DFT results

crystal	system	functional	remark	distance r(Ca–Si) to the 2 nearest Si atoms adjacent to Ca or to its site before relaxation [Å]	longitudinal force constant between Ca and each of the 2 nearest Si atoms neighboring it or its starting site [eV/Å²]	distance r(Ca–C) to the 4 nearest C atoms adjacent to Ca or to its site before relaxation [Å]	longitudinal force constant between Ca and each of the 4 nearest C atoms neighboring it or its starting site [eV/Å²]	d(Ca–Si) for the 3rd closest Si neighboring Ca or its starting site [Å]	stretching constant k(Ca–Si) for the 3rd nearest Si among atoms neighboring Ca or its starting site [eV/Å²]
4H-carborundum	Ca atom occupying a C lattice site, 4H, h-site C, charge +3, 1 unpaired electron, off-site relaxation of Ca	HSE	rough, as its electronic state depends on the k-points	2.37	13.0	2.52	2.2	2.65	7.5